{"formula": "α-cristobalite SiO2(101) surface with 4.9 single silanol groups per nm²", "case": "band of the antisymmetric deformation of CH3 bonded to two Al (2 modes per cell) at the reacting site after the step O-SiMe3* + Al2Me6 → O-Al2Me5* + SiMe4 (earlier: SiMe3(NMe2) binds at O-H and loses NMe2 as HNMe2), 1.6 nm² cell", "xc": "GGA-PBEsol", "remark": "such values missed their lab check in r2SCAN+rVV10; the product may have lower forms", "intensity-weighted average harmonic wavenumber [cm-1]": 1348}